Computed values

Ca3Mg6Ge2Si3 (P63/m) | r²SCAN | shear modulus: 43 GPa | Young's modulus: 102 GPa
CsNb3O8 (P21/m), (100) surface | r²SCAN | surface energy: 0.12 J/m2
TiTaO4 (I41md, no. 109), double counting: following, bands: r2scan, kelvin: 600, wavelength: 633 | r²SCAN+DMFT at 600 K with no U on the anions | reflectance at 633 nm by DMFT: 17 % | absorption coefficient at 633 nm by DMFT: 5.8 per μm | photon energy at which an insulator's absorption reaches 5 per μm by DMFT: 1.9 eV | solar absorptance of an insulator's 200 nm film by DMFT: 49 %
HgAs2 (P-3m1, no. 164) | r²SCAN | density: 6.83 g/cm³ | cohesive energy: 2.06 eV/atom
BeS3 (I-43m) | HSE06 | computed least direct gap: 2.54 eV | density: 2.13 g/cm³ | energy above competing phases: 149 meV/atom
PtAsP (P213, no. 198) | r²SCAN+rVV10, without spin-orbit coupling, over all directions | electron effective mass: 0.20 m_e
Pd6PH3 (Pmma) | r²SCAN | density: 9.92 g/cm³ | energy above competing phases: 35 meV/atom | cohesive energy: 3.73 eV/atom | states at Fermi level: 0.25 per eV per atom
Cs2TiMo3O12 (P321, no. 150) | DD-r²SCANH with spin-orbit coupling | computed band gap: 6.67 eV
Ca2AgO3 (Aem2) | r²SCAN | formation energy: -2.21 eV/atom
CaIn2Se3 (P-3m1, no. 164) | r²SCAN+rVV10 | contrast of the reflectance between polarisations at 555 nm: 1 points
Zn5O4S (P63/mmc, no. 194) | HSE06 | computed band gap: 0.00 eV
Pb7Bi4Se13 (C2/m, no. 12) | r²SCAN+rVV10 | lattice thermal conductivity along a at 300 K by the Boltzmann equation in r2SCAN: 0.63 W/(m K) | lattice thermal conductivity along b at 300 K by the Boltzmann equation in r2SCAN: 0.94 W/(m K) | lattice thermal conductivity along c at 300 K by the Boltzmann equation in r2SCAN: 0.37 W/(m K) | free path beyond which half of the heat is carried at 300 K by the Boltzmann equation in r2SCAN: 9.4 nm | mean lattice thermal conductivity with one isotope of each element at 300 K by the Boltzmann equation in r2SCAN: 0.65 W/(m K) | share of the heat-carrying phonons' scattering that is by four-phonon collisions at 300 K by the Boltzmann equation in r2SCAN: 12.0 %
BeAl2SnAs4 (I-42m) | HSE06 | magnetic moment: 0.00 μB/atom
Ca5Sm2Rh (R-3m, no. 166), without spin polarization | r²SCAN | density: 3.24 g/cm³ | states at Fermi level: 1.059 per eV per atom
Hf3TiNi4Ge4 (I-42m, no. 121), (1 0 1) surface, without spin polarization | r²SCAN (remark: may be polar) | surface energy: 2.45 J/m2
FeAl3N4 (P63mc) | r²SCAN | density: 3.73 g/cm³ | energy above competing phases: 74 meV/atom | cohesive energy: 5.51 eV/atom
Li5Te4F (I-4, no. 82), (3 1 0) surface | r²SCAN+rVV10 | surface energy: 0.21 J/m2
DyCuSi (P63/mmc, no. 194), (10-12) surface | r²SCAN | surface energy: 1.39 J/m2
Ni4SiTe2 (R-3m, no. 166), (0001) surface, without spin polarization | r²SCAN | work function: 4.54 eV
TiMo8 (I4/mmm, no. 139) | r²SCAN | magnetic moment: 0.00 μB/atom
W4FeB4 (Immm) | Meep, on r²SCAN | contrast of the mask's dense lines: 94.9 % | mask's difference in best focus between two pitches: 5.8 nm
TaNi2Pt (I4/mmm, no. 139) | r²SCAN | magnetic moment: 0.00 μB/atom
CaMg4HgSi (P4/mmm, no. 123) | r²SCAN | ratio of the second-greatest to the greatest of the three principal plasma energies: 1 | share of sunlight that a flat surface absorbs: 43 % | transmittance of daylight through a film 10 nm thick: 23 % | plasmonic quality −ε1/ε2 at 300 nm: 0.85 | reflectance at 300 nm: 60 % | contrast of the reflectance between polarisations at 300 nm: 10 points
Sc3S4 (C2/m), spin-orbit: if heavy | phonons alone in r²SCAN, at 300 K | phonon-limited resistivity at 300 K: 33.60 μΩ cm | mean free path of electrons at 300 K in r2SCAN, with any correction for spin-orbit coupling: 8.0 nm